1. TiNb2Mo3 (P4/mmm), (110) surface, 4.5 Å film: DFT-PBEsol computed bandgap energy 0.0 eV
2. Mg3Sc2Au2Zn (P-4m2), Hg replacing Zn (HgZn), 1 in 4: DFT-HSE06 electronic density of states near the Fermi level (within about 0.4 eV) 0.409 states/eV per atom
3. Sn3Ge5SeTe7 (P1), S replacing Te (STe) (site 2 of 7), 1 in 14: DFT-PBEsol substitutional energy -0.2 eV
4. Ba3Zr2TaO9 (P-3m1), neutral Ba-on-Zr antisite, 30-atom cell, from the pure elements: MACE-MPA-0 (machine-learned potential) energy of formation 2.9 eV
5. ilmenite CdSnO3 (R-3), Rh replacing Cd (RhCd), 1 in 8: DFT-r2SCAN cell parameter a 5.480 Å, length of lattice vector c 14.85 Å, average distance from the impurity site to the 6 nearest atoms 2.160 Å, lattice volume change on a per-atom basis -1.042 %
6. TiMo2NbC4 (C2/m), (010) face, 4.6 Å film: DFT-PBEsol electronic density of states near the Fermi level (within about 0.2 eV) 0.537 states/eV per atom
7. Li2SiTeSe2 (Cmc2_1): DFT-HSE06 formation energy -0.9 eV atom⁻¹
8. SrB2MnO6 (R-3), neutral B-on-Mn antisite defect (BMn), 40-atom cell: PBEsol+DMFT largest screened d-shell local moment in the paramagnetic phase 2.945 Bohr magnetons, largest instantaneous d-shell magnetic moment 3.158 Bohr magnetons
9. ZrCuSn (P31m), neutral interstitial Cu (Cu_i), 27-atom cell: DFT-r2SCAN maximum atomic displacement in the host lattice 1.544 Å
10. Ti2Al (P63/mmc), (10-10) surface, 15.6 Å film: HSE12s (remark: doubtful: it includes the strain energy of another functional's geometry) surface energy γ 2.5 J/m²
11. Mn4VPtC2 (Immm): DFT-r2SCAN density 10.15 g/cc, mean nearest-neighbour (NN) spacing 2.089 Å, cell parameter a 2.693 Å, length of lattice vector b 5.303 Å, length of lattice vector c 11.22 Å, average bond length from V to its 2 closest atoms 2.312 Å
12. ZnCd4S3Se2 (Immm): DFT-r2SCAN (remark: doubtful: the gap is so narrow that the bands may be crossed or inverted) computed bandgap energy 0.0 eV